Computed values

Task: estimate the r²SCAN result for a vacant C site next to a S substitutional on C in 4H-silicon carbide (hh configuration (hexagonal C site + hexagonal C site), total magnetic moment 1 μB for q = +1 and 0 μB for q = 0).
Answer: ΔQ (+1/0) 1.60 amu^½ Å and maximum ionic displacement between the +1 and 0 charge states 0.26 Å

Q: What does r²SCAN give for a H interstitial next to an As-on-Ga antisite in gallium arsenide (net magnetization 0 μB (q = +1), 1 μB (q = 0), metastable geometry for q = +1) (remark: one charge is never the lowest (negative U))?
A: The ΔQ (+1/0) is 1.41 amu^½ Å and the maximum ionic displacement between the +1 and 0 charge states is 0.06 Å.